Simulation summary

InGaZnO₄ (amorphous, quench rate = 270 K/ps), O atom (bonded to 2 In and 1 Ga; 2.42 Å from the defect) at interstitial H (charge -1; as H on metal; nearest metals In at 1.9 Å, In at 1.9 Å, Zn at 2.9 Å, Ga at 3.1 Å and Zn at 3.7 Å) by r2SCAN (remark: such values missed their lab check; a learned potential made the glass; usually not the lowest form at this charge) => quadrupole coupling C_Q of ¹⁷O 4.69 MHz, field-gradient asymmetry η 0.54
amorphous multicomponent oxide with In, Ga and Zn cations in a mole ratio of 1:1:2, O atom (bonded to 1 In, 1 Ga and 2 Zn; to 1 In, 1 Ga and 1 Zn without the defect; 3.47 Å from the defect) at an O vacancy holding two H (charge +2; as one H on metal and a hydroxyl; the missing O was bonded to 2 In and 2 Zn; nearest metals In at 2.0 Å, Zn at 2.5 Å, In at 2.8 Å, Zn at 3.1 Å and Zn at 3.5 Å) by HSE06 on r2SCAN geometries (remark: such values missed their lab check; a learned potential made the glass) => quadrupole coupling C_Q of ¹⁷O -1.10 MHz
amorphous multicomponent oxide with In, Ga and Zn cations in a mole ratio of 1:3:2, O atom (bonded to 1 Ga and 2 Zn; 3.80 Å from the defect) at an O vacancy (charge 0; the missing O was bonded to 2 In and 1 Ga; nearest metals In at 1.6 Å, Ga at 1.9 Å, In at 2.0 Å, Ga at 3.2 Å and Ga at 3.2 Å) by r2SCAN (remark: such values missed their lab check; a learned potential made the glass) => quadrupole coupling C_Q of ¹⁷O 4.29 MHz, field-gradient asymmetry η 0.21
amorphous In2O3, O atom (bonded to 4 In; 3.57 Å from the defect) at interstitial H (charge -1; as H on metal; nearest metals In at 1.9 Å, In at 2.0 Å, In at 2.9 Å, In at 3.0 Å and In at 3.2 Å) by HSE06 on r2SCAN geometries (remark: such values missed their lab check; a learned potential made the glass; usually not the lowest form at this charge) => quadrupole coupling C_Q of ¹⁷O 2.96 MHz
amorphous multicomponent oxide with In, Ga and Zn cations in a mole ratio of 1:2:1, O atom (bonded to 2 In and 1 Ga; 3.80 Å from the defect) at an O vacancy holding one H (charge +1; as H on metal; the missing O was bonded to 1 In and 2 Ga; nearest metals Ga at 1.8 Å, In at 1.9 Å, Ga at 2.2 Å, Ga at 3.6 Å and Ga at 3.7 Å) by r2SCAN (remark: such values missed their lab check; a learned potential made the glass; includes a lasting rearrangement of the glass) => quadrupole coupling C_Q of ¹⁷O 5.00 MHz, field-gradient asymmetry η 0.45
amorphous multicomponent oxide with In, Ga and Zn cations in a mole ratio of 2:2:1, O atom (bonded to 1 Ga and 3 Zn at 1.82 to 2.03 Å), pristine structure from quench run 4 by LAK on r2SCAN geometries (remark: such values missed their lab check; a learned potential made the glass) => quadrupole coupling C_Q of ¹⁷O -2.91 MHz
amorphous GaZnO_x (Ga/Zn = 1/2), O atom (bonded to 1 Ga and 2 Zn; 3.53 Å from the defect) at an O vacancy (charge 0; the missing O was bonded to 2 Ga and 2 Zn; nearest metals Ga at 1.6 Å, Ga at 1.7 Å, Zn at 2.6 Å, Zn at 2.8 Å and Zn at 3.3 Å) by r2SCAN (remark: such values missed their lab check; a learned potential made the glass; includes a lasting rearrangement of the glass) => quadrupole coupling C_Q of ¹⁷O 3.93 MHz, field-gradient asymmetry η 0.05
amorphous multicomponent oxide with In, Ga and Zn cations in a mole ratio of 1:1:4, O atom (bonded to 1 In and 3 Zn; 3.09 Å from the defect) at an O vacancy holding one H (charge +1; as H on metal; the missing O was bonded to 4 Zn; nearest metals Zn at 2.0 Å, Zn at 2.0 Å, Zn at 2.0 Å, Zn at 3.0 Å and Zn at 3.4 Å) by r2SCAN (remark: such values missed their lab check; a learned potential made the glass) => quadrupole coupling C_Q of ¹⁷O 2.91 MHz, field-gradient asymmetry η 0.49
amorphous InGaO_x (In/Ga = 1/5), O atom (bonded to 1 In and 2 Ga; 4.00 Å from the defect) at interstitial H (charge -1; as H on metal; nearest metals Ga at 1.7 Å, In at 2.3 Å, Ga at 2.5 Å, In at 2.8 Å and In at 3.1 Å) by LAK on r2SCAN geometries (remark: such values missed their lab check; a learned potential made the glass; usually not the lowest form at this charge) => quadrupole coupling C_Q of ¹⁷O 3.99 MHz
amorphous GaZnO_x (Ga/Zn = 1/5), O atom (bonded to 2 Ga and 1 Zn; 3.46 Å from the defect) at interstitial H (charge -1; as H on metal; nearest metals Ga at 1.6 Å, Zn at 2.0 Å, Zn at 2.8 Å, Zn at 2.9 Å and Zn at 3.1 Å) by LAK on r2SCAN geometries (remark: such values missed their lab check; a learned potential made the glass; usually not the lowest form at this charge; includes a lasting rearrangement of the glass) => quadrupole coupling C_Q of ¹⁷O 5.01 MHz
amorphous multicomponent oxide with In, Ga and Zn cations in a mole ratio of 2:1:1, O atom (of a hydroxyl; neighbours In at 2.15 Å (which has 5 O), In at 2.25 Å (5 O), In at 2.35 Å (4 O); H at 0.981 Å; 0.98 Å from the defect) at interstitial H (charge -1; as a hydroxyl; nearest metals In at 2.5 Å, In at 2.7 Å, Zn at 2.7 Å, In at 2.8 Å and Ga at 3.0 Å) by LAK on r2SCAN geometries (remark: such values missed their lab check; a learned potential made the glass; metals trap two of the electrons, and in HSE06 such forms are almost never as stable as charge +1; includes a lasting rearrangement of the glass) => quadrupole coupling C_Q of ¹⁷O -6.01 MHz, field-gradient asymmetry η 0.45
amorphous In-Ga oxide (In:Ga = 1:2), O atom (bonded to 1 In and 2 Ga at 1.81 to 2.17 Å), defect-free, quenched sample 2 by r2SCAN (remark: such values missed their lab check; a learned potential made the glass) => quadrupole coupling C_Q of ¹⁷O 5.73 MHz, field-gradient asymmetry η 0.70
amorphous InZnO_x (In/Zn = 2/1), O atom (bonded to 2 In and 2 Zn; 2.43 Å from the defect) at interstitial H (charge +1; as a hydroxyl; nearest metals Zn at 2.4 Å, Zn at 2.5 Å, In at 2.6 Å, In at 2.7 Å and In at 2.9 Å) by LAK on r2SCAN geometries (remark: such values missed their lab check; a learned potential made the glass) => quadrupole coupling C_Q of ¹⁷O 3.54 MHz
amorphous InGaO_x (In/Ga = 3/1), O atom (bonded to 2 In and 1 Ga; 2.69 Å from the defect) at an O vacancy holding two H (charge 0; as two H on metals; the missing O was bonded to 2 In and 2 Ga; nearest metals Ga at 2.1 Å, In at 2.1 Å, Ga at 2.2 Å, In at 2.5 Å and Ga at 3.3 Å) by HSE06 on r2SCAN geometries (remark: such values missed their lab check; a learned potential made the glass) => quadrupole coupling C_Q of ¹⁷O 4.38 MHz
amorphous multicomponent oxide with In, Ga and Zn cations in a mole ratio of 3:1:2, O atom (bonded to 2 In and 2 Zn; 3.89 Å from the defect) at an O vacancy holding one H (charge +1; as H on metal; the missing O was bonded to 1 In and 3 Zn; nearest metals Zn at 2.0 Å, In at 2.1 Å, Zn at 2.4 Å, Zn at 2.5 Å and Zn at 3.4 Å) by r2SCAN (remark: such values missed their lab check; a learned potential made the glass) => quadrupole coupling C_Q of ¹⁷O 3.06 MHz, field-gradient asymmetry η 0.82
amorphous multicomponent oxide with In, Ga and Zn cations in a mole ratio of 4:2:3, O atom (bonded to 4 In; 3.35 Å from the defect) at an O vacancy holding one H (charge -1; as H on metal; the missing O was bonded to 2 In and 2 Zn; nearest metals Zn at 1.8 Å, Zn at 1.9 Å, In at 2.1 Å, In at 2.5 Å and Zn at 3.6 Å) by LAK on r2SCAN geometries (remark: such values missed their lab check; a learned potential made the glass; it may ionize in a larger cell; metals trap two of the electrons, and in HSE06 such forms are almost never as stable as charge +1) => quadrupole coupling C_Q of ¹⁷O 2.77 MHz